crystal & symmetry & system & theory & remark & result \\
\hline
InGaPAs & Pmm2 & -3.6% uniaxial strain along [001], other dimensions held & r²SCAN & - & mean nearest-neighbour distance 2.428 Å; shortest Ga–neighbor distance in the first coordination shell 2.381 Å; distance from gallium to the furthest atom in its first coordination sphere 2.436 Å \\
hexagonal barium nickelate & P6$_3$mc, hexagonal & uniaxially strained by +2.4% along [1$\bar{1}$00], zero transverse strain & GGA-PBEsol & doubtful: the cells may differ in a second way, such as a distortion that only some of them made, so their differences needn't come from the stated change & mean nearest-neighbour distance 2.058 Å; shortest O–neighbor distance in the first coordination shell 1.872 Å; distance from oxygen to the furthest atom in its first coordination sphere 1.872 Å \\
HfCu$_3$S$_4$ & P$\bar{4}$3m, cubic & in the HfAg$_3$S$_4$ lattice & r²SCAN & - & mean nearest-neighbour distance 2.445 Å; average Cu-site bond length (4 nearest neighbors) 2.567 Å \\
BaSr2Bi2 & P-3m1 & on the lattice of BaSr2Sb2 & GGA-PBEsol & - & mean nearest-neighbour distance 3.378 Å; average Bi-site bond length (8 nearest neighbors) 3.482 Å \\
YNi$_3$Cu$_2$ & P6/mmm, hexagonal & +1.5% (0001) biaxial strain, out-of-plane dimension fixed & r²SCAN & - & mean nearest-neighbour distance 2.507 Å; shortest Ni–neighbor distance in the first coordination shell 2.433 Å; distance from nickel to the furthest atom in its first coordination sphere 2.491 Å \\
Ag2PbCl4 & C2/m & on the lattice of Ag2PbBr4 & r²SCAN & - & mean nearest-neighbour distance 2.656 Å; mean first-shell distance at the Cl site 2.774 Å \\
InAl3P2Sb2 & Cm & +2.25% shear strain between [010] and [001] & HSE & - & mean nearest-neighbour distance 2.475 Å; shortest Sb–neighbor distance in the first coordination shell 2.600 Å; distance from antimony to the furthest atom in its first coordination sphere 2.755 Å \\
LiZn$_2$ScO$_4$ & I$\bar{4}$2m, tetragonal & in the LiZn$_2$AlO$_4$ lattice & r²SCAN & - & mean nearest-neighbour distance 1.899 Å; average Sc-site bond length (4 nearest neighbors) 1.954 Å \\
SrPdF$_6$ & Fm$\bar{3}$m, cubic & in the CaPdF$_6$ lattice & HSE & - & mean nearest-neighbour distance 1.919 Å; average Sr-site bond length (6 nearest neighbors) 2.282 Å \\
Mg3NSb & Pm-3m & on the lattice of Mg3NBi & r²SCAN & - & mean nearest-neighbour distance 2.380 Å; average Sb-site bond length (12 nearest neighbors) 3.108 Å \\
NiAs-type ScTe & - & +2% [1$\bar{1}$00] uniaxial strain, lateral dimensions fixed & r²SCAN & - & mean nearest-neighbour distance 2.965 Å; shortest Sc–neighbor distance in the first coordination shell 2.965 Å; distance from scandium to the furthest atom in its first coordination sphere 2.977 Å \\
CaAl$_2$GaSi & I4mm, tetragonal & in the BaAl$_2$GaSi lattice & GGA-PBEsol & - & mean nearest-neighbour distance 2.744 Å; average Ca-site bond length (16 nearest neighbors) 3.440 Å \\
Ag2HfI6 & R-3 & on the lattice of Na2HfI6 & r2SCAN+D3(BJ) & - & mean nearest-neighbour distance 2.916 Å; average Ag-site bond length (6 nearest neighbors) 3.101 Å \\
post-perovskite CaSnO$_3$ & - & +2% [100] uniaxial strain, lateral dimensions fixed & r²SCAN & - & mean nearest-neighbour distance 2.134 Å; shortest Sn–neighbor distance in the first coordination shell 2.051 Å; distance from tin to the furthest atom in its first coordination sphere 2.122 Å \\
Li2TlGaTe4 & I-4 & +2% uniaxial strain along [001], other dimensions held & r²SCAN & - & mean nearest-neighbour distance 2.709 Å; shortest Te–neighbor distance in the first coordination shell 2.640 Å; distance from tellurium to the furthest atom in its first coordination sphere 2.892 Å \\
Cu$_3$In$_2$Ge & P6/mmm, hexagonal & in the Ni$_3$In$_2$Ge lattice & r²SCAN & - & mean nearest-neighbour distance 2.548 Å; average Cu-site bond length (10 nearest neighbors) 2.559 Å \\
Ta5Ni2 & I4/mmm & on the lattice of Ta5Pd2 & r²SCAN & - & mean nearest-neighbour distance 2.761 Å; average Ni-site bond length (14 nearest neighbors) 2.886 Å \\
CdHgS2 & Pmn21 & on the lattice of CdHgSe2 & r²SCAN & - & mean nearest-neighbour distance 2.659 Å; average S-site bond length (4 nearest neighbors) 2.667 Å \\
ScNiSi & P$\bar{6}$2m, hexagonal & in the ScNiAl lattice & r²SCAN & - & mean nearest-neighbour distance 2.576 Å; average Si-site bond length (12 nearest neighbors) 2.815 Å \\
ordered Mg$_{0.25}$Zn$_{0.75}$Se & Pm, monoclinic & in the MgZn$_3$S$_4$ lattice & r²SCAN & - & mean nearest-neighbour distance 2.349 Å; average Se-site bond length (4 nearest neighbors) 2.365 Å \\
Sc$_3$Ru$_2$Si & P4/mmm, tetragonal & in the Sc$_3$Ru$_2$Ga lattice & r²SCAN & - & mean nearest-neighbour distance 2.777 Å; average Si-site bond length (14 nearest neighbors) 3.024 Å \\
In$_2$SSe$_2$ & Cc, monoclinic & - & r²SCAN & - & mean nearest-neighbour distance 2.495 Å; a-axis length 12.27 Å; b-axis lattice constant 7.079 Å; lattice parameter c 7.872 Å; angle between the a and c axes of the conventional cell 121.3 degrees; average In-site bond length (4 nearest neighbors) 2.581 Å \\
Ga$_3$PAsSb & P3m1, trigonal & in the In$_3$PAsSb lattice & r²SCAN & - & mean nearest-neighbour distance 2.613 Å; average Ga-site bond length (4 nearest neighbors) 2.684 Å \\
Zr$_2$ZnGa & P4/mmm, tetragonal & in the Zr$_2$ZnAl lattice & r²SCAN & - & mean nearest-neighbour distance 2.951 Å; average Ga-site bond length (12 nearest neighbors) 2.982 Å \\
In2AlPSb2 & I-4m2 & on the lattice of In2AlAsSb2 & r²SCAN & - & mean nearest-neighbour distance 2.669 Å; average P-site bond length (4 nearest neighbors) 2.638 Å \\
Nb$_2$CuCS$_2$ & P3m1, trigonal & -1.5% (11$\bar{2}$0) biaxial strain, out-of-plane dimension fixed & r²SCAN & - & mean nearest-neighbour distance 2.197 Å; shortest Cu–neighbor distance in the first coordination shell 2.144 Å; distance from copper to the furthest atom in its first coordination sphere 2.269 Å \\
Ba$_2$OTe & P4/nmm, tetragonal & +4.5% shear deformation between [001] and [100] & r²SCAN & - & mean nearest-neighbour distance 2.785 Å; shortest O–neighbor distance in the first coordination shell 2.444 Å; distance from oxygen to the furthest atom in its first coordination sphere 2.728 Å \\
SrTiSi$_2$O$_7$ & Cmcm, orthorhombic & +1.5% [001] uniaxial strain, lateral dimensions fixed & r²SCAN & - & mean nearest-neighbour distance 1.718 Å; shortest O–neighbor distance in the first coordination shell 1.590 Å; distance from oxygen to the furthest atom in its first coordination sphere 1.664 Å \\
InAl$_4$AsSb$_4$ & R3m, rhombohedral & +1.5% [11$\bar{2}$0] uniaxial strain, lateral dimensions fixed & r²SCAN & - & mean nearest-neighbour distance 2.636 Å; shortest Sb–neighbor distance in the first coordination shell 2.662 Å; distance from antimony to the furthest atom in its first coordination sphere 2.828 Å \\
Na5BiF8 & C2/m & on the lattice of Ag5BiF8 & r²SCAN & - & mean nearest-neighbour distance 2.267 Å; average Na-site bond length (6 nearest neighbors) 2.452 Å \\
PtGaGe & F-43m & on the lattice of CoGaGe & r²SCAN & - & mean nearest-neighbour distance 2.419 Å; average Pt-site bond length (8 nearest neighbors) 2.419 Å \\
ScTiMo$_4$ & F$\bar{4}$3m, cubic & in the ScHfMo$_4$ lattice & r²SCAN & - & mean nearest-neighbour distance 2.823 Å; average Ti-site bond length (16 nearest neighbors) 3.167 Å \\